According to GGA-PBEsol, Ir₉Ti₂Sc (P4/mmm, #123) has a formation energy of -0.68 eV/atom.

At the r2SCAN+rVV10 level, Sc3CoAl3Sn2 (P-62m) shows a formation energy of -0.62 eV/atom.

At the BEEF-vdW level, PdNbHf (P4/nmm, #129) (remark: doubtful: it includes the strain energy of another functional's geometry) shows a formation energy of -0.42 eV/atom.

At the MS-PBEl level, InPd₅AgSb (I4mm, #107) shows a formation energy of -0.32 eV/atom.

At the PET-OMAD-S (machine-learned potential) level, Al₄GaInSb₆ (Cm, #8) shows a formation energy of -0.10 eV/atom.

According to GGA-PBEsol, HfZrRuRh (F-43m) has a formation energy of -0.73 eV/atom.

At the r2SCAN meta-GGA level, Al₃In₃Se₂Te₄ (Cm, #8) (remark: doubtful: it includes the strain energy of another functional's geometry) shows a formation energy of -0.53 eV/atom.

At the r2SCAN+rVV10 level, GeSeTe (P3m1) (remark: doubtful: it includes the strain energy of another functional's geometry) shows a formation energy of -0.01 eV/atom.

According to MACE-MPA-0 (machine-learned potential), Ti₂Nb₃TaC₆ (C2/m, #12) has a formation energy of -0.71 eV/atom.

At the SG4 level, GaAl₂La₃Ca₆N₃ (C2/m, #12) (remark: doubtful: it includes the strain energy of another functional's geometry) shows a formation energy of -0.65 eV/atom.

At the AM05 level, TiZr₃Ge₂ (Fmm2, #42) (remark: doubtful: it includes the strain energy of another functional's geometry) shows a formation energy of -0.74 eV/atom.

According to rVV10, YTeBr (Pmmn, #59) has a formation energy of -1.74 eV/atom.

At the PET-OMat-S (machine-learned potential) level, Nb₂Ta₂Ti (C2/m, #12) shows a formation energy of 0.01 eV/atom.

According to PET-MAD-S 1.6 (machine-learned potential), Ag2ZnAsS4 (I-4) has a formation energy of -0.29 eV/atom.

At the MACE-MPA-0 (machine-learned potential) level, Sn₄CuAuNi₂ (P3̄m1, #164) shows a formation energy of -0.19 eV/atom.

According to MACE-MPA-0 (machine-learned potential), Co5Pt2 (C2/m) has a formation energy of -0.06 eV/atom.